Calculated properties

We ran DFT-PBEsol on Cd substituting for Al (5-fold site) in BaAl4 (I4/mmm) (under -1.5% of biaxial strain in the (001) plane, 1 in 20) and found that its density of states N(E) averaged over approximately E$_{F}$ ± 0.4 eV is 0.284 states/eV per atom. When Ca3Hf2TaN6 (C2/m) is calculated with DFT-r2SCAN, the density of states N(E) averaged over approximately E$_{F}$ ± 0.4 eV is 0.152 states/eV per atom. We ran MS-PBEl on MgPd14In (P4/mmm) and found that its density of states N(E) averaged over approximately E$_{F}$ ± 0.4 eV is 1.171 states/eV per atom. When a neutral gallium-on-scandium antisite (next to 4 Cu, 1 Ga, 3 Ru and 6 Sc) in Sc$_{4}$RuCu$_{2}$Ga (R$\bar{3}$m, #166) (32-atom cell) is calculated with DFT-PBEsol, the density of states N(E) averaged over approximately E$_{F}$ ± 0.4 eV is 0.603 states/eV per atom. We ran DFT-PBEsol on LaMoO$_{4}$ (C2/c, #15) and found that its density of states N(E) averaged over approximately E$_{F}$ ± 0.4 eV is 0.362 states/eV per atom, its spin polarization around the Fermi energy is 62.80 %, its Hill-averaged shear modulus G$_{H}$ is 56.83 GPa, its E$_{VRH}$ is 150.2 GPa, its largest on-site spin moment is 0.487 Bohr magnetons and its ν$_{VRH}$ is 0.322. When Ba$_{4}$ZrTaRu$_{2}$O$_{12}$ (R$\bar{3}$m, #166) is calculated with DFT-PBEsol, the density of states N(E) averaged over approximately E$_{F}$ ± 0.4 eV is 0.296 states/eV per atom, the spin polarization around the Fermi energy is -62.54 %, the maximum zone-centre phonon frequency ω$_{max}$ of the modelled cell is 787.3 1/cm and the largest on-site spin moment is 0.872 Bohr magnetons. When La$_{5}$Ir$_{2}$Sn (Fmmm, #69) is calculated with r²SCAN+SOC, the density of states N(E) averaged over approximately E$_{F}$ ± 0.4 eV is 0.879 states/eV per atom. We ran DFT-HSE06 on Hf$_{3}$VN$_{4}$ (Pm$\bar{3}$m, #221) (remark: not the ground state) and found that its density of states N(E) averaged over approximately E$_{F}$ ± 0.4 eV is 0.153 states/eV per atom, its spin polarization around the Fermi energy is -9.44 % and its largest on-site spin moment is 2.036 Bohr magnetons. When indium on the zinc site (site 3 of 3) in La$_{2}$CuZn$_{4}$Ga$_{3}$ (C222, #21) (1 in 12) is calculated with AM05, the density of states N(E) averaged over approximately E$_{F}$ ± 0.4 eV is 0.433 states/eV per atom. When Ga substituting for In in TiAuIn2 (P4/mmm) (1 in 16) is calculated with DFT-r2SCAN, the density of states N(E) averaged over approximately E$_{F}$ ± 0.4 eV is 0.523 states/eV per atom. We ran HSE12s on Sr$_{6}$Ag$_{6}$Zn$_{15}$Ga (P1, #1) and found that its density of states N(E) averaged over approximately E$_{F}$ ± 0.4 eV is 0.397 states/eV per atom. We ran DFT-HSE06 on tin on the antimony site in Ca$_{6}$NiSb$_{2}$ (P$\bar{6}$2m, #189) (1 in 12) and found that its density of states N(E) averaged over approximately E$_{F}$ ± 0.4 eV is 0.504 states/eV per atom. When gallium on the zinc site in ZnSn$_{2}$ (I4/mcm, #140) (1 in 8) is calculated with DFT-r2SCAN, the density of states N(E) averaged over approximately E$_{F}$ ± 0.4 eV is 0.407 states/eV per atom. We ran DFT-HSE06 on a neutral Ga vacancy in Zr2GaN (R3m) (28-atom cell) and found that its density of states N(E) averaged over approximately E$_{F}$ ± 0.4 eV is 0.382 states/eV per atom. We ran r²SCAN+rVV10 on a neutral vacancy on the titanium sublattice (next to 4 Al, 6 Cu and 4 Ti) in Ti$_{2}$CoCu$_{3}$Al$_{2}$ (Pm, #6) (32-atom cell) and found that its density of states N(E) averaged over approximately E$_{F}$ ± 0.4 eV is 0.595 states/eV per atom. When Y$_{2}$RuCoSi$_{2}$ (P$\bar{4}$m2, #115) is calculated with DFT (LDA), the density of states N(E) averaged over approximately E$_{F}$ ± 0.4 eV is 0.609 states/eV per atom.